isolated slab with 6 metal-atom layers built from bulk P21/c Hf$_{0.5}$Zr$_{0.5}$O$_2$ in the ($\bar{1}$11) orientation, Hf and Zr in alternate planes, bare, doped with 1 La for Hf and 1 F for O per 44 Å² cell, dopants in the middle layers
functional: one-shot HSE06 on r²SCAN+rVV10 orbitals and geometries
remark: not checked against measurements
La dopant solution energy vs. hexagonal La$_2$O$_3$ and HF taken in and monoclinic HfO$_2$ and H$_2$O expelled: 0.228 eV per La

a free-standing (101) film of 6 cation layers cut from tetragonal (P42/nmc) ZrO2, indexed on a 3.6 × 3.6 × 5.2 Å cell, with 2 H2O taken up on each face, doped with 1 La for Zr and 1 interstitial H per 45 Å² cell, dopants in the outermost cation layer
functional: one-shot HSE06 on r²SCAN+rVV10 orbitals and geometries
remark: not checked against measurements; includes a lasting rearrangement of the host
doping reaction energy (reactants: H$_2$O and hexagonal La$_2$O$_3$, by-product: monoclinic ZrO$_2$): -1.568 eV per La